{"compound": "4H-tin disulfide", "system": "isolated sheet, number of layers: 4", "method": "PET-OMat-S+D3(BJ) (machine-learned potential)", "cleaving energy [J/m²]": 0.3}